First-principles data

tetragonal magnesium sulfate (MgSO4) (I-4, No. 82), Te at the S position (Te(S)), 1/4 substitution by DFT-HSE06 => calculated largest energy gap near the Fermi level 5.489 eV, calculated gap between the highest occupied and lowest unoccupied levels 5.489 eV
tetragonal GeSi2(110) (I41/amd, No. 141), 9.6 Å layer with hydrogen surface passivation by optPBE-vdW => E_vac − E_CBM 3.75 eV
BaCu3O4 (Cmmm), Si substituting for Cu (site 1 of 2), 1 in 12 by DFT-HSE06 (remark: doubtful: the moment doesn't fit the electron count, so bands are partly filled on this k-mesh) => calculated largest energy gap near the Fermi level 1.698 eV, calculated gap between the highest occupied and lowest unoccupied levels 0.000 eV, net spin magnetization integrated over the cell 3.25 μ_B, maximum local spin moment 0.640 μ_B
tetragonal CaNiSi3(100) (I4mm, No. 107), 4.0 Å thick film by HSE12s => calculated VBM–CBM gap 0.00 eV
orthorhombic HfN4Ti5Zr2 (Pmm2, No. 25) by DFT-r2SCAN => lattice parameter a 3.133 Å, b lattice parameter 7.379 Å, c 7.131 Å
orthorhombic BiGaIr2Nb2 (Fdd2, No. 43), Pd at the Ir position (Pd(Ir)), 1/8 substitution by DFT-HSE06 (remark: doubtful: it includes the strain energy of another functional's geometry) => substitution energy E_sub 1.56 eV
CrCo3 (P63/mmc), (0001) surface, 3.9 Å film by PBEsol+DMFT => largest screened d-shell local moment in the paramagnetic phase 0.906 μ_B, largest instantaneous d-electron local moment 2.417 μ_B, ratio of the quasiparticle effective mass to the band mass 1.889
chalcopyrite GeSb2Zn by PBEsol+U => calculated gap between the highest occupied and lowest unoccupied levels 0.069 eV
monoclinic Co2Ni3Pt5(100) (C2/m, No. 12), 12.2 Å thick film by DFT-r2SCAN => electronic density of states near the Fermi level (within about 0.2 eV) 0.857 states/eV per atom, electron spin polarization in an energy window around EF -56.33 %, maximum local spin moment 2.269 μ_B
rhombohedral AlCuMo2Ru4(11-20) (R-3m, No. 166), 10.6 Å thick film by DFT-r2SCAN => surface energy per unit area 2.72 J/m2
tetragonal BaPtSi3 (I4mm, No. 107) by DFT-HSE06 => electronic density of states near the Fermi level (within about 0.4 eV) 0.282 states/eV per atom
In3Sn (Pm-3m), (111) surface, 10.8 Å film by PET-OMat-S (machine-learned potential) => surface energy per unit area 0.28 J/m2
tetragonal CrTi2Zn (P4/mmm, No. 123) by vdW-DF2 => electronic density of states near the Fermi level (within about 0.2 eV) 1.023 states/eV per atom, mean Fermi velocity ⟨vF⟩ 2.733 10⁵ m/s
tetragonal Br4Cu2Zn (P-42m, No. 111), Pb at the Cu position (Pb(Cu)), 1/8 substitution by HLE16 => net spin magnetization integrated over the cell 1.004 μ_B, maximum local spin moment 0.357 μ_B
hexagonal C2GaSTi4 (P-6m2, No. 187), Zn at the Ga position (Zn(Ga)), 1/4 substitution by r2SCAN+SOC => substitution energy E_sub 0.93 eV
tetragonal Al2ScY (P4/mmm, No. 123) by DFT-r2SCAN => transverse elastic wave velocity in the polycrystal 3.312 km s⁻¹, Debye temperature derived from elastic moduli 395.4 K